Crystal, Space group, Functional, Conduction-band effective mass [m_0]
triclinic Rb2SbO(OH)5, P-1, r²SCAN, 0.49
monoclinic K2Zn3Cl8, C2/m, r2SCAN+rVV10, 0.48
monoclinic Ba4YNp3O12, C2/m, r²SCAN, 23.00
tetragonal Fr3Ni2F7, I4/mmm, r2SCAN+U, 5.70
orthorhombic RuSe2, Pnnm, r²SCAN, 0.60
VHBr4, C2/c, r2SCAN+U+rVV10, 10.00
C4H6ClN3Zn, P21/c, r2SCAN+rVV10, 4.00
CdGeO3, C2/c, r²SCAN, 0.29